Simulation summary

* tetragonal CaSe2Zn (I-42d): DFT (PBEsol) frequency of the lowest Γ-point optical mode (negative values denote imaginary frequencies) 55.68 cm^-1, mean high-frequency relative permittivity 6.653, directionally averaged long-wavelength refractive index 2.579
* Ca5MgTe5S (Cm), +1.5% biaxial strain in the (100) plane: HSE12 calculated direct band gap 3.045 eV
* hexagonal CuPbSc (P6_3mc): OFR2 calculated band gap 0.00 eV
* Cr3Se4 (P-1), +3% biaxial strain in the (001) plane, other dimensions held: HISS largest atomic spin magnetic moment 3.425 μ_B; vs experimental value: unstrained Cr3Se4 (C2/m): ordered moment = 3 μB (for Cr, 4.2 K, Cr II site)
* rhombohedral PrRbS2 (R-3m), +0.75% (0001) biaxial strain: PBEsol+U+SOC magnetic moment 0.48 μ_B/atom
* tetragonal O5Sc2Sr2 (P4/mmm): DFT-LDA calculated band gap 1.97 eV
* monoclinic CrLuO4 (C2/c), fixed LuMoO4 cell: r2SCAN meta-GGA magnetic moment 0.17 μ_B/atom
* tetragonal BaCu2F2Se2Yb (P4mm): HSE06 hybrid DFT optical reflectivity at a wavelength of 589 nm 20.84 %, refractive index n (λ = 589 nm) 2.680, 589 nm extinction coefficient 0.000, refractive index n (λ = 193 nm) 2.119, 193 nm extinction coefficient 1.313